[hybrid DFT (HSE06)] valentinite (Sb2O3): net moment = 0.00 μB/atom